DFT results

Compound; Symmetry; Case; Functional; Remark; Result
alpha-V2O5; -; native vanadium interstitial; HSE; further charges may be stable; emission width at 300 K (hole capture at charge +2) 0.67 eV
Sr3W2O9; C2/c; F on O's site, site 8f at 0.12 0.48 0.91; r2SCAN with HSE06 band edges; further charges may be stable; emission width at 300 K (hole capture at charge 0) 0.70 eV
triclinic Li8Nb2O9; P-1, triclinic; Li vacancy, on the 2i (0.45, 0.12, 0.26) site; r2SCAN with HSE06 band edges; -; emission width at 300 K (electron capture at charge 0) 0.83 eV
cubic ordered ZnSe0.875S0.125; F-43m, cubic; Se on the Zn site, Wyckoff position 16e at (0.62, 0.62, 0.62); r2SCAN with HSE06 band edges; further charges may be stable; emission width at 300 K (hole capture at charge -2) 0.43 eV
orthorhombic BaGaF5; P2_12_12_1, orthorhombic; Mg dopant on a Ga site; r2SCAN with HSE06 band edges; further charges may be stable; emission width at 300 K (electron capture at charge 0) 0.99 eV
alpha-Si3N4; -; interstitial Zn; HSE; -; emission width at 300 K (electron capture at charge +2) 0.67 eV
Cu2MgGeTe4; I-42m; Ge on Mg's site; r2SCAN+rVV10 with HSE06 band edges; further charges may be stable; emission width at 300 K (electron capture at charge +1) 0.22 eV
tetragonal Sr2GaTaO6; I4/m, tetragonal; N dopant on an O site, Wyckoff position 4e at (0, 0, 0.25); r2SCAN with HSE06 band edges; further charges may be stable; emission width at 300 K (electron capture at charge 0) 0.72 eV
tetragonal ordered Mg0.4Zn0.6Se0.2S0.8; I-4m2, tetragonal; N dopant on a Se site; r2SCAN with HSE06 band edges; further charges may be stable; emission width at 300 K (electron capture at charge 0) 0.47 eV
monoclinic Sr3Al2As4; C2/c, monoclinic; As vacancy, Wyckoff position 8f (0.16, 0.08, 0.57); r2SCAN+rVV10 with HSE06 band edges; further charges may be stable; emission width at 300 K (hole capture at charge 0) 0.33 eV
orthorhombic BaF2; -; Ba vacancy; r2SCAN with HSE06 band edges; -; emission width at 300 K (electron capture at charge -1) 0.76 eV
double perovskite Sr2YTaO6; -; O vacancy, Wyckoff position 4e at (0.18, 0.02, 0.27); r2SCAN with HSE06 band edges; further charges may be stable; emission width at 300 K (hole capture at charge +1) 0.65 eV
orthorhombic ordered Ga0.2Al0.8P; Imm2, orthorhombic; P on the Al site, Wyckoff position 4d (0, 0.4, 0); r2SCAN with HSE06 band edges; -; emission width at 300 K (hole capture at charge +1) 0.29 eV
zinc-blende MgSe; F-43m, cubic; Li dopant on a Mg site; r2SCAN+rVV10 with HSE06 band edges; further charges may be stable; emission width at 300 K (electron capture at charge 0) 0.48 eV
monoclinic Mg2HfO4; C2/m, monoclinic; N dopant on an O site, on the 4i (0.45, 0, 0.21) site; r2SCAN with HSE06 band edges; -; emission width at 300 K (electron capture at charge 0) 0.77 eV
orthorhombic ZrO2; Pca2_1, orthorhombic; Ag dopant on a Zr site; r2SCAN with HSE06 band edges; -; emission width at 300 K (hole capture at charge -3) 0.60 eV